[r²SCAN] low-density non-crystalline InGaZnO₄ (mass density 5.24 g/cm³), Ga atom (bonded to 4 O; 3.65 Å from the defect) at an O vacancy holding two H (charge 0; as two H on metals; the missing O was bonded to 2 Ga and 1 Zn; nearest metals Ga at 1.7 Å, Ga at 1.9 Å, Zn at 3.4 Å, In at 3.9 Å and Ga at 4.1 Å) (remark: not checked against measurements; a learned potential made the glass; with the core hole its sign may differ): Ga 1s XPS binding energy shift (initial-state approximation) referenced to the mean of all Ga sites in the defect-free film = 0.11 eV, change in the atom's initial-state Ga 1s binding energy on introducing the defect = 0.07 eV